With PBEsol, we obtain for CsKFeGeTe4 (I222, #23) a net magnetic moment μ of 0.50 μB/atom.